First-principles data

ZrGaGe2 (zirconium gallium germanide) in No. 139
functional: HSE06
calculated band gap: 0.00 eV

K2SiP2 in No. 72
functional: HSE06
calculated band gap: 1.99 eV

intermetallic YRh2Ga2 in No. 69
functional: vdW-DF2
calculated band gap: 0.00 eV

intermetallic Ti3MoRu4 in No. 47
functional: HSE06
calculated band gap: 0.00 eV

AgNCO in P21/m, +2% biaxial strain in the (001) plane, other dimensions held
functional: HSE06+D3
calculated band gap: 4.46 eV

ordered LiMg0.5Hg0.5N in No. 160
functional: r²SCANh
calculated band gap: 0.39 eV

CaMnCr4Se8 (calcium manganese chromium selenide) in No. 216, +1% uniaxial deformation along [111]
functional: r2SCAN
calculated band gap: 0.88 eV

Ti3TaGa2N2 in P3m1
functional: HSE06
calculated band gap: 0.00 eV

α-BeO, +2.25% shear, axes [1-100] and [11-20]
functional: HSE06
calculated band gap: 9.55 eV
measured: unstrained BeO (wurtzite, P63mc): band gap 10.5 eV (approximate value)

3R-NbSe2 in No. 160, -1.5% uniaxial deformation along [11-20]
functional: HSE06+D3(BJ)
calculated band gap: 0.00 eV
measured: unstrained NbSe2 (trigonal prismatic polymorph): band gap 0 eV (a metal, no gap)

Ga4In2NP4As in No. 1
functional: HSE06
calculated band gap: 1.03 eV

Fr2TlInCl6 in Fm-3m
functional: PBE0-1/3
calculated band gap: 4.90 eV

Ti3SbGa2N2 in No. 156
functional: HSE06
calculated band gap: 0.00 eV

Mg3Pb3Se5Te in No. 156, using the Cd3Mg3Se5Te cell parameters
functional: CAM-B3LYP
calculated band gap: 3.62 eV

SrO2 (strontium oxide) in No. 33, using the CaO2 cell parameters
functional: CAM-B3LYP
calculated band gap: 9.28 eV

ZrW2B2 (zirconium tungsten boride) in No. 139
functional: LDA+SOC
calculated band gap: 0.00 eV

Zr3Sb (zirconium antimonide) in No. 221
functional: HISS
calculated band gap: 0.00 eV

Mg2LaTaO6 (magnesium lanthanum tantalum oxide) in No. 148
functional: r2SCAN
calculated band gap: 4.83 eV

ordered Cs0.5Li0.5ZnP in No. 164
functional: WC
calculated band gap: 0.92 eV

CuAl2Ga3O8 in R3m
functional: HSE06
calculated band gap: 1.48 eV

intermetallic Y3PtZn2 in No. 164, using the Sc3PtZn2 cell parameters
functional: PBEsol
calculated band gap: 0.00 eV

ZrSn2S2Se4 in P3m1, +2.4% uniaxial strain along [0001], other dimensions held
functional: HSEsol
calculated band gap: 1.15 eV

WF3 in C2/m, +2.4% biaxial strain in the (001) plane
functional: HSE06
calculated band gap: 1.11 eV

TiPtSi (titanium platinum silicide) in No. 216
functional: evGW@r²SCAN
calculated band gap: 1.46 eV